DFT results

We ran Boltzmann equation in PET-OMat, on a structure that the potential relaxed and DFT didn't, with Mg's mass set to 54.9 on Mg3As2O8 (No. 82) (temperature: 300, mass of: Mg, mass: 54.9) and found that its off-diagonal share of the phonon thermal conductivity at 300 K (BTE, machine-learned force field, mass of one atomic species changed) is 22.13 %, its relative contribution of four-phonon processes to the scattering of heat-carrying modes at 300 K, from the Boltzmann transport equation with a machine-learned potential and one element's atomic mass modified is 6.5 %, its phonon mean free path at 50% cumulative lattice thermal conductivity at 300 K (BTE, machine-learning potential, one element's mass changed) is 31.8 nm, its κL along a at 300 K (MLIP + BTE, one element's mass changed) is 3.11 W/(m·K), its lattice thermal conductivity along the b axis at 300 K from the Boltzmann transport equation using a machine-learning potential with the atomic mass of one element changed is 3.11 W/(m·K) and its phonon thermal conductivity in the c direction at 300 K from the Boltzmann transport equation using a machine-learned interatomic potential, with one element's mass altered is 1.91 W/(m·K).

When YTaO4 (No. 13) (temperature: 300, mass of: Y, mass: 175.0) is calculated with Boltzmann equation in PET-MAD, on a structure that the potential relaxed and DFT didn't, with Y's mass set to 175, the off-diagonal share of the phonon thermal conductivity at 300 K (BTE, machine-learned force field, mass of one atomic species changed) is 4.71 %, the relative contribution of four-phonon processes to the scattering of heat-carrying modes at 300 K, from the Boltzmann transport equation with a machine-learned potential and one element's atomic mass modified is 2.9 %, the phonon mean free path at 50% cumulative lattice thermal conductivity at 300 K (BTE, machine-learning potential, one element's mass changed) is 23.8 nm, the κL along a at 300 K (MLIP + BTE, one element's mass changed) is 7.64 W/(m·K), the lattice thermal conductivity along the b axis at 300 K from the Boltzmann transport equation using a machine-learning potential with the atomic mass of one element changed is 4.64 W/(m·K) and the phonon thermal conductivity in the c direction at 300 K from the Boltzmann transport equation using a machine-learned interatomic potential, with one element's mass altered is 7.73 W/(m·K).